compound, case, functional, remark, result
rearranged hydroxyl-terminated (OH) hexagonal La2O3(0001) slab after HCl adsorption at 1.7 molecules nm⁻², "reaction HCl(g) → HCl(surface, split or whole), in-plane supercell area: 1.20 nm2", HSE06//r2SCAN+rVV10, "not checked against measurements; a rebuilt layer, which a real surface needn't reach", "integral reaction energy at this coverage, averaged from zero coverage -2.10 eV; ΔEr averaged over the coverage interval starting at 0.8 nm⁻² and ending at this coverage -1.91 eV"
"hydroxylated monoclinic HfO2(-111) surface bearing 2.3 terminal OH/nm² and 2.3 bridging OH/nm², after 0.8 OH/nm² were substituted by Cl", "reaction OH(surface) + 1/2 Cl2(g) → Cl(surface) + 1/2 O2(g) + 1/2 H2(g), in-plane supercell area: 1.31 nm2", rev-vdW-DF2//r2SCAN+rVV10, not checked against measurements, "integral reaction energy at this coverage, averaged from zero coverage 1.12 eV"